hexagonal TiGe2N4 (P63/mmc) was studied in r²SCAN, where its formation energy equals -0.54 eV/atom.
Within r²SCAN, trigonal Co4Fe3Ti2Si3 (P-3m1) is found to have a formation energy of -0.51 eV/atom.
Within r²SCAN+rVV10, tetragonal CuNaTe (P4/nmm) is found to have a formation energy of -0.57 eV/atom.
Within r²SCAN, orthorhombic TaAuO4 (Imma) is found to have a formation energy of -1.76 eV/atom.
Within r²SCAN, monoclinic ordered Sc0.5In0.5N (Pm) is found to have a formation energy of -1.05 eV/atom.
rhombohedral W2SnZrN6 (R3) was studied in r²SCAN+rVV10, where its formation energy equals -0.56 eV/atom.
Within HSEsol, trigonal Rb3Sb2Br9 (P-3m1) is found to have a formation energy of -1.22 eV/atom.
tetragonal IrCu2O4 (P4122) was studied in r²SCAN, where its formation energy equals -0.71 eV/atom.
Within r²SCAN, trigonal MnZnCuCaSe4 (P3m1) is found to have a formation energy of -1.05 eV/atom.
Within r²SCAN, monoclinic Ba5GeN2 (Pm) is found to have a formation energy of -0.57 eV/atom.
Within r²SCAN, hexagonal Co7V (P-6m2) is found to have a formation energy of 0.03 eV/atom.
Within r²SCAN, rhombohedral HfSi2N4 (R-3m) is found to have a formation energy of -1.26 eV/atom.
Within r²SCAN, monoclinic Pt2CoMo (C2/m) is found to have a formation energy of -0.26 eV/atom.
Cs3SmSb2 (P-43m) was studied in r²SCAN+rVV10, where its formation energy equals -0.57 eV/atom.
Within r²SCAN+U, monoclinic V2GaInO6 (P2/c) is found to have a formation energy of -2.29 eV/atom.
MgF2 (Pbcn) was studied in r²SCAN+U, where its formation energy equals -3.84 eV/atom. Experimentally, MgF2 (P42/mnm) has a formation enthalpy of -1123.4 kJ/mol (298 K).
Within r²SCAN+rVV10, monoclinic Au2PbO5 (C2/c) is found to have a formation energy of -0.39 eV/atom.
Within r²SCAN, hexagonal Pt2Mn3Ca (P6/mmm) is found to have a formation energy of -0.58 eV/atom.
orthorhombic ordered ZrI1.5Br0.5 (Pmn21) was studied in r²SCAN+rVV10, where its formation energy equals -1.15 eV/atom.
Within r²SCAN+rVV10, rhombohedral Mo2Ta2O11 (R-3m) is found to have a formation energy of -2.56 eV/atom.
orthorhombic CoScB4 (Pbam) was studied in r²SCAN, where its formation energy equals -0.65 eV/atom.
triclinic CuK4Sb3 (P-1) was studied in r²SCAN, where its formation energy equals -0.47 eV/atom.
Within r²SCAN+U, Ga2GeO5 (Pmmn) is found to have a formation energy of -2.04 eV/atom.
monoclinic WV8Ge (C2/m) was studied in r²SCAN, where its formation energy equals -0.13 eV/atom.
AlTiN (P3m1) was studied in r²SCAN, where its formation energy equals -1.25 eV/atom.
Within r²SCAN, tetragonal ordered Sn0.375Ge0.625 (I-42m) is found to have a formation energy of 0.04 eV/atom.
Within r²SCAN, wolframite-type TaScO4 is found to have a formation energy of -3.48 eV/atom.
monoclinic Ni2Mg3CuO6 (Cm) was studied in r²SCAN+U, where its formation energy equals -2.04 eV/atom.
orthorhombic FeHSe2 (Pca21) was studied in r²SCAN, where its formation energy equals -0.03 eV/atom.
Within r²SCAN+U, tetragonal CuCaO2 (I41/amd) is found to have a formation energy of -1.98 eV/atom.
monoclinic CrFeLa2O6 (P21/c) was studied in r²SCAN+U, where its formation energy equals -3.01 eV/atom.
Within HSE06+D3, Cu5Se3 (P42/mnm) is found to have a formation energy of -0.18 eV/atom.